Calculations on H2 adsorbed on a full inhibitor layer of acetic acid (bound by AcOH + OH* → C2H3O2* + H2O; 3.9 per nm²) on a-Ta₂O₅ with an OH site density of 4.7 sites/nm² (A = 1.27 nm² per cell) with r2SCAN+rVV10 (remark: this method missed its lab check on layers' densities and losses; one patch of a glass that a learned potential made; the reference surface relaxed to a lower form; the slab has a lower form) yield a molecular adsorption energy (negative if bound) of -0.08 eV.

With rev-vdW-DF2//r2SCAN+rVV10, we obtain for the etch reaction MgF2(s) + PMe3(g) → MgF2(PMe3)(g) of solid MgF₂ [P42/mnm] (remark: only r2SCAN+rVV10 has a lab check's verdict) an overall energy of reaction per atom etched of 2.83 eV.

With HSE, we obtain for the H-H pair (Hᵢ–Hᵢ) in alpha-alumina [R3̄c] (charge +1, spin 1/2, about C1 symmetry, nucleus: O with 1 H at 1.76 Å and 4 Al at 1.87 to 2.01 Å, 1.76 Å from the atom with the most spin) (remark: this charge is never the stable one) a p-orbital spin population in the atom's PAW sphere of 0.075 electrons.

Calculations on Ga–O bond cleavage in GaF₂(H₂O)-OGa(OH)₂(H₂O) (a cluster model of Ga₂O₃) by F⁻ in aqueous solution (with 3 extra explicit water molecules and 1 M etchant, route where the new group first attaches to the metal) with r2SCAN-D4/SMD//B3LYP-D4 (remark: this method missed its lab check; includes the metal's uptake of water; the metal may hold too few waters; forms with a further bridge, which can be much lower, were left out) yield a complexation free energy at 25 °C (reactant complex minus separated reactants) of -21.4 kJ mol⁻¹, a first transition-state free energy referenced to the reactants at infinite separation (gallium–fluorine bond formation, 25 °C) of -4.3 kJ mol⁻¹, a ΔG of the intermediate vs. separated reactants (bond intact, new ligand other than H2O on the metal, 25 °C) of -40.9 kJ mol⁻¹, a Gibbs energy at 25 °C of the second transition state, where the gallium–oxygen bond breaks, referenced to infinitely separated reactants of -8.2 kJ mol⁻¹ and a ΔGPC relative to isolated reactants (T = 25 °C) of -24.9 kJ mol⁻¹.

Calculations on the reaction N-H* + MoO2Br2 → N-MoO2Br* + HBr at a full inhibitor layer of acetylacetone (enol) (bound by Hacac + NH2* → C5H7O2* + NH3; 3.4 per nm²) on amorphous Si3N4 with 4.3 NH2 and 4.3 NH per nm² (1.16 nm² cell) with HSE06-D3(BJ)//r2SCAN+rVV10 (remark: not checked against measurements; a higher saddle may lie on the way; an unconfirmed saddle; its edge-sharing tetrahedra may be unusually reactive; one patch of a glass that a learned potential made; the slab has a lower form) yield an apparent barrier (transition state vs. separated reactants) of 1.35 eV, an activation barrier relative to the adsorbed state of 2.37 eV and a shift of the transition-state energy by the inhibitor, inhibited less uninhibited surface, each at its best site of 2.54 eV.

Calculations on the band of the O-H stretch of hydrogen-bonded OH bonded to Si (one mode per cell) at the reacting site after the step O-H* + O-HfCl3* → (O)2HfCl2* + HCl (earlier: HfCl4 binds at O-H and loses Cl as HCl) on a-SiO₂ terminated by OH at an areal density of 4.1 nm⁻² (in-plane cell area of 1.5 nm²) with rev-vdW-DF2 (remark: such values missed their lab check in r2SCAN+rVV10; one small patch, and a learned potential made the glass; the product may have lower forms) yield a harmonic wavenumber of 3404 1/cm.

Calculations on a Si atom (bonded to N and 3 C; one of 2 alike) of intact adsorbed SiMe3(NHSiMe3) on Ru(0001) slab with an ordered (2×2) overlayer of O adatoms in threefold hcp positions (¼ monolayer) (coverage 0.99 × 10¹⁴ cm⁻²) with r2SCAN+rVV10 yield a d_Si-N of 1.73 angstrom, a shortest Si–C bond of 1.86 angstrom, a d_max(Si–C) of 1.89 angstrom and a height z (z = 0 at the top heavy atom of the adsorbate-free surface) of 2.9 angstrom.

Calculations on an In atom (bonded to 6 O; 3.13 Å from the defect) at interstitial H (charge -1; as a hydroxyl; nearest metals Ga at 2.5 Å, Zn at 2.5 Å, In at 2.7 Å, Zn at 3.0 Å and In at 3.1 Å) in low-density amorphous structure of InGaZnO₄ at 5.24 grams per cubic centimetre with HSE06 on r2SCAN geometries (remark: such values missed their lab check, which had only other elements; a learned potential made the glass; it may ionize in a larger cell; metals trap two of the electrons, and in HSE06 such forms are almost never as stable as charge +1; includes a lasting rearrangement of the glass; the sign means little, as η is near 1) yield a nuclear quadrupole interaction constant C_Q(¹¹⁵In) of 164 MHz.

With r²SCAN, we obtain for Ti at the coincidence interface of Mo(110) with Ti-terminated TiN(111) (on the most strongly compressed Mo site, 0.98 nm²/solute, 14:13 matched surface cells, rotated 0.8°, TiN strained by 0.2%/-2.7%) (remark: not checked against measurements; an idealized interface, with no sites tried inside the TiN) an energy of the segregated solute minus that of the solute on a substitutional site in bulk Mo of 0.16 eV.

Calculations on wurtzite AlN:O with 12.5% anion-site substitution and 4.17% of cation sites vacant for charge compensation (monodomain state, Al₄₆N₄₂O₆ cell at its equilibrium lattice parameters) with r2SCAN+rVV10 (remark: this method missed its lab check) yield a piezoelectric modulus d33 of 5.6 pm/V, a piezoelectric modulus d31 of -2.6 pm/V, a piezoelectric modulus d15 of -2.8 pm/V and a d33,f piezo coefficient of a clamped thin film (c-axis direction) of 4.13 pm/V.

With r2SCAN+rVV10, we obtain for a freestanding (001)-oriented monoclinic Hf₀.₅Zr₀.₅O₂ (P21/c) thin film with a thickness of 6 cation layers (alternately stacked Hf and Zr planes, 1 × (3 O removed, 2 N put in their place) per side per 27 Å² cell) (remark: not checked against measurements) an average bond length of 4-fold coordinated N at the surface with the lower vacuum level of 2.20 angstrom, an avg. N Bader charge (bound to 4 cations, lower-E_vac face) of -1.73 e, an average bond length of 2-fold coordinated O at the surface with the lower vacuum level of 2.03 angstrom and an avg. O Bader charge (bound to 2 cations, lower-E_vac face) of -1.29 e.

Calculations on the aqueous equilibrium [MoO2(C6H5O2)(OH)(H2O)] + C6H6O2 ⇌ [MoO2(C6H5O2)2] + 2 H2O (ligand, in any protonation state: catecholate) with r2SCAN-D4/SMD//B3LYP-D4 with 12 explicit outer waters (remark: not checked against measurements, and ωB97M-V/SMD's mean absolute error on binding constants is 1.8 log units) yield a decadic logarithm of Keq at 25 °C of -1.3.

Calculations on a Zn atom (bonded to 4 O; 3.77 Å from the defect) at an O vacancy (charge +2; the missing O was bonded to 2 In, 1 Ga and 1 Zn; nearest metals In at 1.9 Å, Zn at 2.0 Å, Ga at 2.4 Å, In at 2.6 Å and Zn at 3.2 Å) in amorphous In-Ga-Zn oxide (In:Ga:Zn = 1:1:4) with LAK on r2SCAN geometries (remark: such values missed their lab check; a learned potential made the glass) yield a ⁶⁷Zn NMR quadrupolar coupling parameter C_Q of 13.4 MHz.

Calculations on the reaction AsH* → As* + H* (decomposition of an adsorbed fragment; the group's H moves to a surface Si atom that is three or more bonds from its site) bridging neighbouring atoms of two dimers in one row (Si and Si) on Si(001) 2×1 surface without co-adsorbates (A = 2.36 nm² per surface cell) with transition-state theory on rev-vdW-DF2//r2SCAN+rVV10 (remark: r2SCAN+rVV10 missed its lab check on barriers; the path was followed in a higher electronic state; the reference surface relaxed to a lower form) yield a log₁₀ of the first-order rate constant for barrier crossing at 400 °C, in s⁻¹ of 5.6, a log₁₀ of the first-order rate constant for barrier crossing at 600 °C, in s⁻¹ of 7.4, a log₁₀ of the first-order rate constant for barrier crossing at 800 °C, in s⁻¹ of 8.5 and a log₁₀ of the first-order rate constant for barrier crossing at 1000 °C, in s⁻¹ of 9.3.

Calculations on a substitutional P atom in the top layer of Rh(111) with rev-vdW-DF2 (remark: this method missed its lab check on pure metals) yield an E_subst for P replacing Rh, with μ(P) = E(PH₃, gas) − (3/2)E(H₂, gas) and μ(Rh) = E(solid Rh) per atom of -1.67 eV and a seg. energy (ref. like site at depth 4.3 Å, negative favors this site) of -1.31 eV.

With LDA, we obtain for Mg-Ge co-doped wurtzite AlN with 16.7% Mg and 16.7% Ge on the cation sites (unstressed, disorder represented by a single Al₃₂Mg₈Ge₈N₄₈ quasirandom cell) a clamped static relative permittivity perpendicular to the c axis of 8.59 and a static dielectric tensor component ε33 at fixed strain of 9.87.

Calculations on a neutral N atom interacting with a neutral Se atom in vacuum (lowest electronic state found, relative to the separated-atom limit) with scalar-relativistic CCSD(T) (remark: not checked against measurements) yield a two-body interaction energy at 0.4 Å separation of 955.6 eV, a two-body interaction energy at 0.45 Å separation of 683.7 eV, a two-body interaction energy at 0.5 Å separation of 501.3 eV, a two-body interaction energy at 0.7 Å separation of 174.7 eV, a two-body interaction energy at 0.8 Å separation of 106.9 eV and a two-body interaction energy at 0.9 Å separation of 62.72 eV.

With RPBE, we obtain for Ni_ad on Al/Ni-terminated NiAl(110) (CsCl prototype) (bulk-terminated surface) (remark: the same calculation in r2SCAN missed its lab check on pure metals' adatoms) a barrier height for migration along the [001] direction of 0.42 eV, an effective diffusion barrier along [001], formation energy plus migration barrier, stoichiometric crystal at 300 °C of 1.67 eV, a migration energy barrier transverse to [001] of 0.42 eV and a diffusion activation energy Q = E_f + Em across [001], stoichiometric crystal at 300 °C of 1.67 eV.

Calculations on InGaZnO4 (R3m) with W on 11.1% of the Ga sites (1.4×10²¹ cm⁻³) (crystal with Ga and Zn in separate layers, periodic array of neutral dopants, at the undoped r2SCAN lattice, site symmetry m, no spin-orbit coupling) with TASK on r2SCAN geometries (remark: not checked against measurements; another form is close in energy, and other methods may prefer it) yield an electron Fermi energy referenced to the conduction band edge of 1.181 eV.

Calculations on a free-standing 2.2 nm thick (111) film of Co [Fm-3m] (11 atomic layers) with RPBE on rescaled PBEsol geometries (remark: this method missed its lab check on elements' work functions) yield a Φ of 4.81 eV.

With transition-state theory on rev-vdW-DF2//r2SCAN+rVV10, we obtain for the reaction Cl* + H* → HCl(g) (recombinative desorption) at the two atoms of one dimer (Si-Cl and Si-H) on H-precovered Si(001)-(2×1), reaction site excepted, with one C atom as the nearest non-bonded top-layer neighbour of like type (A = 2.36 nm² per surface cell) (remark: r2SCAN+rVV10 missed its lab check on barriers; the products lie above the transition state; the saddle may be that of another motion) a log₁₀ of the first-order rate constant for barrier crossing at 400 °C, in s⁻¹ of -5.0, a log₁₀ of the first-order rate constant for barrier crossing at 600 °C, in s⁻¹ of -0.7, a log₁₀ of the first-order rate constant for barrier crossing at 800 °C, in s⁻¹ of 2.1 and a log₁₀ of the first-order rate constant for barrier crossing at 1000 °C, in s⁻¹ of 3.9.

With HSE06//r2SCAN+rVV10, we obtain for the removal of one surface atom as H2O(g) on surface obtained by adsorbing 6.8 HF per nm² on the bare (111) face of bixbyite-structured In₂O₃ (surface area of 1.78 nm² per cell) (remark: not checked against measurements; a rebuilt layer, which a real surface needn't reach; an upper bound) a ΔE_rem (minimum over sites found, any ligands supplied by the surface) of 0.77 eV.

Calculations on the gas-phase reaction [Mo(OH)4]2 → 2 Mo(OH)4 with a collision-limit estimate on r2SCAN-D4//PBE0-D3(BJ) (remark: not checked against measurements; a ground state's spin is unsure) yield a log10 k∞ (s⁻¹), upper bound, 200 °C of 1.2, a log10 k∞ (s⁻¹), upper bound, 300 °C of 4.6 and a log10 k∞ (s⁻¹), upper bound, 400 °C of 7.0.

With PBEsol (partly with r2SCAN force constants) + T-matrix and Boltzmann transport, we obtain for C on O's site in α-Ga2O3 [R-3c] (charge +4, C relaxed off the site, like an interstitial beside a vacancy, no free-carrier scattering, 1e20 defects/cm³) (remark: the same calculation in r2SCAN missed its lab check on dopants that give free carriers; the defect's scattering is probably a little low) a mean inverse phonon lifetime at 1.5 THz from defect-induced force-constant changes alone of 56 ns⁻¹, a mean inverse phonon lifetime at 2 THz from defect-induced force-constant changes alone of 250 ns⁻¹, a mean inverse phonon lifetime at 3 THz from defect-induced force-constant changes alone of 340 ns⁻¹, a mean inverse phonon lifetime at 4 THz from defect-induced force-constant changes alone of 230 ns⁻¹, a mean inverse phonon lifetime at 6 THz from defect-induced force-constant changes alone of 230 ns⁻¹ and a mean inverse phonon lifetime at 8 THz from defect-induced force-constant changes alone of 260 ns⁻¹.